DFT results

Q: What does r2SCAN give for a Ta5GaSn2(110) slab (I4/mcm, No. 140)?
A: The surface energy is 1.9 J/m2.

Q: What does r2SCAN give for a CaSn5(20-21) slab (P-3m1, No. 164)?
A: The surface energy is 0.4 J/m2.

Q: What does r2SCAN give for an α-cristobalite SiO2(001) slab?
A: The surface energy is 2.2 J/m2.
As measured, SiO2 (amorphous, fused silica) has a mean surface energy of 0.3 J/m² (approximate, solid-vapour).

Task: estimate the r2SCAN result for the (11-21) surface of Nd2Zn6Ge3 (P-62m).
Answer: surface energy 1.0 J/m2

Task: estimate the r2SCAN+U result for a MnTi2O5(110) slab (Cmcm, No. 63).
Answer: surface energy 0.8 J/m2

Q: What does r2SCAN+rVV10 give for a Ti3Ru3AsP2(42-1) slab (Cm, No. 8)?
A: The surface energy is 1.9 J/m2.

Task: estimate the r2SCAN result for the (001) surface of Na4(CN)2(CN2) (I-42d).
Answer: surface energy 0.2 J/m2

Task: estimate the r2SCAN+rVV10 result for the (210) surface of (SF3)(BF4) (I-42m).
Answer: surface energy 0.1 J/m2

Q: What does r2SCAN+rVV10 give for the (100) surface of Sn3As4 (P-43m)?
A: The surface energy is 0.6 J/m2.

Task: estimate the r2SCAN result for a Li2ScAlS4(110) slab (C2, No. 5).
Answer: surface energy 0.4 J/m2

Q: What does PBEsol give for a La2YMg2(105) slab (I4/mmm, No. 139)?
A: The surface energy is 0.9 J/m2.

Task: estimate the r2SCAN result for a La2NiIr3(0001) slab (R-3m, No. 166) (spin-unpolarized).
Answer: surface energy 1.6 J/m2

Q: What does r2SCAN give for an Al2MoN4(101) slab (I-42d, No. 122) (remark: may be polar)?
A: The surface energy is 2.4 J/m2.

Q: What does r2SCAN+rVV10 give for a GeSiB5(201) slab (C2/m, No. 12) (remark: may be polar)?
A: The surface energy is 2.6 J/m2.

Task: estimate the r2SCAN result for a KAgMo6S6(11-20) slab (P-6, No. 174).
Answer: surface energy 0.3 J/m2

Q: What does r2SCAN give for a Co4N(210) slab (Pm-3m, No. 221)?
A: The surface energy is 1.9 J/m2.

Task: estimate the r2SCAN result for a Rb2KAg9Au6(11-20) slab (P6/mmm, No. 191).
Answer: surface energy 0.7 J/m2

Task: estimate the r2SCAN result for a half-Heusler LiCdSb(111) slab (remark: may be polar).
Answer: surface energy 0.4 J/m2

Task: estimate the r2SCAN result for the (201) surface of Ga2Se3 (C2/m) (remark: perhaps lowered by a distortion).
Answer: surface energy 0.1 J/m2

Q: What does r2SCAN+rVV10 give for an YRu3B2(11-21) slab (P6/mmm, No. 191)?
A: The surface energy is 2.6 J/m2.

Task: estimate the r2SCAN result for a chalcopyrite CuAlS2(102) slab (I-42d, No. 122).
Answer: surface energy 0.7 J/m2

Q: What does r2SCAN+rVV10 give for a Zr2NbTe7(211) slab (I4/mmm, No. 139)?
A: The surface energy is 0.8 J/m2.

Q: What does r2SCAN+U give for a KVO3(120) slab (Pbcm, No. 57)?
A: The surface energy is 0.3 J/m2.

Q: What does r2SCAN give for a Sr7LaPt2(110) slab (Cmmm, No. 65)?
A: The surface energy is 0.4 J/m2.